## BaCa3S4 (Cmmm)
PET-OMat-S (machine-learned potential) results
remark: without LO-TO splitting
top zone-centre optical mode: 270 1/cm

## intermetallic Ru12Al2Ga (I4/m, tetragonal)
BLYP results
density of states N(E) averaged over approximately EF ± 0.4 eV: 1.189 states/eV per atom

## ordered Ba0.5Sr0.5ZrO3 (R3m, rhombohedral), under 10 GPa
HISS+SOC results
remark: doubtful: the cell's symmetry or starting geometry may have kept it from a lower structure
theoretical Eg: 5.76 eV

## C16H6N4O4 (P2_1, monoclinic)
r²SCAN+D3(BJ) results
remark: doubtful: two programs disagree under rVV10
cell length a: 3.720 angstrom